First-principles data

EV93 gives a W_V center in FeVO4 (iron orthovanadate) (space group I-4m2) (1 of 4 replaced) (remark: doubtful) a net spin moment of the cell of 0.002 μB and a largest spin moment on one atom of 3.761 μB.

HSE gives a (110) film of ScHfZn2 (about 9 Å thick) a calculated band gap of 0.00 eV.

HSE predicts that a La_Ca center (next to 8 Ge and 4 Pt) in calcium platinum germanide Ca2PtGe3 (space group P6/mmm) (1 of 8 replaced) has a density of states within about 0.4 eV of the Fermi level of 0.226 states/eV per atom.

SevenNet-l3i5 (machine-learned potential) predicts that a neutral Va_Zn center (site 1 of 3) in magnesium cadmium zinc sulfide MgCd2Zn3S6 (space group Cm) (36-atom supercell, referenced to the pure elements) has a defect formation energy of 3.46 eV.

r²SCAN gives the (001) surface of Hf2CoNi6 intermetallic (space group C2/m) (t_film = 5.9 Å) a density of states within about 0.2 eV of the Fermi level of 0.980 states/eV per atom, a spin polarisation near the Fermi level of -47.38 % and a largest spin moment on one atom of 1.515 μB.

HSE predicts that the (100) surface of W5Ag intermetallic (space group Cmmm) (t_film = 9.1 Å) has a calculated band gap of 0.00 eV.

vdW-DF3-opt1 predicts that Ru2Al3 intermetallic (space group I4/mmm) has a density of states within about 0.4 eV of the Fermi level of 0.333 states/eV per atom.

GGA-PBEsol predicts that the (010) surface of rubidium thallium cadmium selenide RbTlCdSe2 (space group C2/m) (t_film = 4.4 Å) has a mean distance to the nearest neighbour of 2.792 Å, a distance between the film's outermost nuclei of 3.037 Å and a shortest distance between two atoms of 2.537 Å.

r²SCAN predicts that the (010) surface of Au2Cu intermetallic (space group Pnma) (t_film = 8.0 Å) (remark: doubtful) has a density of states within about 0.2 eV of the Fermi level of 0.335 states/eV per atom.

r²SCAN gives a Cl_O center in strontium ruthenium oxide SrRu2O6 (space group P-31m) (1 of 18 replaced) (remark: doubtful) a calculated gap between filled and empty levels of 0.077 eV.

r²SCAN gives the (100) surface of MgZn2Al2 intermetallic (space group I4/mmm) (t_film = 9.7 Å) (remark: doubtful) a density of states within about 0.2 eV of the Fermi level of 0.363 states/eV per atom.

HISS predicts that the (010) surface of magnesium lanthanum iridium oxide MgLa2IrO6 (space group P2_1/c) (t_film = 8.4 Å) has a net moment of 0.10 μB per atom.

HSE gives a Zr_Nb center (site 1 of 2) in cobalt niobium sulfide CoNb3S6 (space group P6_322) (1 of 12 replaced) (remark: doubtful: it includes the strain energy of another functional's geometry) a substitution energy of -0.60 eV.

r²SCAN predicts that a neutral Ni_Al center in Ni4Cu3Al intermetallic (space group Pmm2) (32-atom supercell) has a density of states within about 0.4 eV of the Fermi level of 0.876 states/eV per atom.

GGA-PBEsol gives the Hf4SbAsP2 (11-20) surface (space group P-6m2) (t_film = 9.3 Å) a work function of 4.04 eV.

r²SCAN predicts that the (010) surface of hafnium manganese oxide HfMnO4 (space group P2/c) (t_film = 10.3 Å) (remark: not the ground state) has an electron affinity of 6.20 eV.

r²SCAN gives a Co_Ni center in niobium nickel silicide NbNi2Si2 (space group I4/mmm) (1 of 10 replaced) a substitution energy of 0.27 eV.

HSE gives La2Pd2In intermetallic (space group P4/mbm) a density of states within about 0.4 eV of the Fermi level of 0.523 states/eV per atom.

SOGGA gives a neutral Ru_Ti center in titanium ruthenium germanide TiRuGe (space group Pnma) (24-atom supercell) a density of states within about 0.4 eV of the Fermi level of 0.600 states/eV per atom.

GGA-PBEsol gives Hf8Ni4As3P (space group Cm) an energy of formation of -0.89 eV per atom.

HSE gives the (11-20) surface of mercury zinc sulfide HgZn2S3 (space group P3m1) (t_film = 7.8 Å) a calculated smallest direct gap of 2.621 eV.

r²SCAN predicts that an I_Se center (site 1 of 2) in beryllium cadmium selenide BeCdSe2 (space group Pna2_1) (1 of 16 replaced) (remark: doubtful: a missing or small moment may come from starting with too little spin, or none) has a substitution energy of 2.40 eV.

vdW-DF-cx predicts that Ta2MoWIr6Co6 (space group Imm2) (remark: doubtful: it includes the strain energy of another functional's geometry) has an energy of formation of -0.35 eV per atom.

HSE predicts that Ca2Pd3Bi (space group R-3m) has an energy of formation of -0.80 eV per atom.